Computed values

Compound  Case  Theory  Remark  Molecular ΔE_ads (negative for binding) [eV]
amorphous MoO3 with 4.1 OH per nm² (a model of molybdenum's native oxide)  tetrakis(dimethylamido)hafnium adsorbed on a full inhibitor layer of ethanol (bound by EtOH + OH* → C2H5O* + H2O; 3.4 per nm²), less one molecule per cell,, 1.46 nm² cell  optB88-vdW//r²SCAN+rVV10  not checked against measurements; a structure isn't fully relaxed; one patch of a glass that a learned potential made  -2.32
bare Cu(111)  bis(cyclopentadienyl)ruthenium adsorbed on a full inhibitor layer of butylphosphonic acid (bound by BuPO3H2 → PC4H10O3* + ½ H2; 5.4 per nm²), less one molecule per cell,, 1.48 nm² cell  rev-vdW-DF2//r²SCAN+rVV10  not checked against measurements; the reference layer relaxed to a lower form  -0.42
OH-terminated amorphous HfO₂ (6.7 OH nm⁻²)  WF6 adsorbed, surface cell area 1.19 nm²  r²SCAN+rVV10  not checked against measurements; includes a rearrangement of the surface; one patch of a glass that a learned potential made  -2.47
bare (110) face of tungsten  HfCl4 adsorbed on a full inhibitor layer of trimethoxy(phenyl)silane (bound by SiPh(OMe)3 → SiC9H13O3* + ½ H2; 1.3 per nm²), surface cell area 1.48 nm²  optB88-vdW//r²SCAN+rVV10  not checked against measurements; the inhibitors move aside, over an unknown barrier  -1.44
bare Pt(111)  MoCl5 adsorbed on a full inhibitor layer of acetic acid (bound by AcOH → C2H3O2* + ½ H2; 7.2 per nm²), less one molecule per cell,, 1.67 nm² cell  rev-vdW-DF2//r²SCAN+rVV10  not checked against measurements; the adsorbed precursor is ionized, so this holds only at about one per cell  -1.26
amorphous Si₃N₄ with surface densities of 4.3 NH₂ and 4.3 NH per nm²  tricarbonyl(trimethylenemethane)ruthenium adsorbed on a full inhibitor layer of benzotriazole (bound by benzotriazole + NH2* → C6H4N3* + NH3; 3.4 per nm²), less one molecule per cell,, surface cell area 1.16 nm²  rev-vdW-DF2//r²SCAN+rVV10  not checked against measurements; one patch of a glass that a learned potential made; the slab has a lower form  -0.61
bare C54 TiSi₂(001) surface  bis(cyclopentadienyl)dihydridomolybdenum adsorbed, surface cell area 1.57 nm²  rev-vdW-DF2//r²SCAN+rVV10  not checked against measurements; the adsorbed molecule has a nearly broken bond; the slab has a lower form  -2.05
bare (0001) face of ruthenium  tetrakis(tert-butoxo)hafnium adsorbed, surface cell area 1.57 nm²  r²SCAN+rVV10  -  -2.90
clean (100)-oriented TiN surface  MoF6 adsorbed on a full inhibitor layer of butylphosphonic acid (bound by BuPO3H2 → PC4H10O3* + ½ H2; 5.6 per nm²), less one molecule per cell,, surface cell area 1.78 nm²  optB88-vdW//r²SCAN+rVV10  not checked against measurements; it binds more strongly between the inhibitors; the adsorbed precursor is ionized, so this holds only at about one per cell  -1.55
bare (110) face of molybdenum  MoOF4 adsorbed on a full inhibitor layer of aniline (bound by aniline → C6H6N* + ½ H2; 2.6 per nm²), less one molecule per cell,, surface cell area 1.54 nm²  optB88-vdW//r²SCAN+rVV10  not checked against measurements  -4.36
OH-terminated amorphous SiO₂ (4.1 OH nm⁻²)  bis(cyclopentadienyl)dimethylhafnium adsorbed on a full inhibitor layer of (dimethylamino)trimethylsilane (bound by SiMe3(NMe2) + H* → SiC3H9* + C2H7N; 2.8 per nm²), less one molecule per cell,, surface cell area 1.45 nm²  r²SCAN+rVV10  not checked against measurements; one patch of a glass that a learned potential made; the slab has a lower form  -0.78
OH-terminated amorphous Al₂O₃ (7.2 OH nm⁻²)  bis(tert-butylimido)bis(dimethylamido)molybdenum adsorbed on a full inhibitor layer of acetylacetone (enol) (bound by Hacac + OH* → C5H7O2* + H2O; 3.6 per nm²), less one molecule per cell,, surface cell area 1.11 nm²  r²SCAN+rVV10  not checked against measurements; crowded by its periodic images; one patch of a glass that a learned potential made; the slab has a lower form  -1.08
hydroxylated monoclinic ZrO2(-111), with 4.5 bridging OH per nm²  tricarbonyl(trimethylenemethane)ruthenium adsorbed on a full inhibitor layer of 3-hexyne (bound by hexyne + H* → C6H11*; 3.0 per nm²), less one molecule per cell,, 1.33 nm² cell  r²SCAN+rVV10  not checked against measurements; includes a rearrangement of the surface; the reference layer relaxed to a lower form  -0.67
bare Co(0001)  tricarbonyl(trimethylenemethane)ruthenium adsorbed on a full inhibitor layer of ethanol (bound by EtOH → C2H5O* + ½ H2; 5.4 per nm²), 1.47 nm² cell  optB88-vdW//r²SCAN+rVV10  not checked against measurements  -0.48